A Zn atom (bonded to 4 O; 2.82 Å from the defect) at an O vacancy (charge 0; the missing O was bonded to 1 In, 1 Ga and 1 Zn; nearest metals In at 1.4 Å, Ga at 1.6 Å, Zn at 2.3 Å, Zn at 2.8 Å and Zn at 3.0 Å) in amorphous InGaZnO4 was studied in HSE06 on r2SCAN geometries (remark: such values missed their lab check; a learned potential made the glass), where its quadrupole coupling C_Q of ⁶⁷Zn equals -14.8 MHz.